When NaTe [P6$_3$/mmc, No. 194] is calculated with PET-OMAD-S (machine-learned potential), the atomic volume is 30.9 Å³/atom.
We ran PBEsol on NiIr$_2$ [P$\bar{3}$m1, No. 164] and found that its calculated band gap E$_g$ is 0.00 eV.